Computed values

r2SCAN on HSE06 geometries gives the Ca<sub>Al</sub>–Zn<sub>Al</sub> pair in aluminum nitride (AlN) (charge 0, spin 1, about C1 symmetry, nucleus: N with 2 Al at 1.86 Å, 1 Zn at 2.04 Å and 1 Ca at 2.20 Å, 3.8 Å from the atom with the most spin) (remark: in a test radical the isotropic part was over 25% off the all-electron value) an isotropic ¹⁴N hyperfine coupling a of 20.2 MHz and an axial ¹⁴N hyperfine coupling b (A∥ = a + 2b) of 15.6 MHz.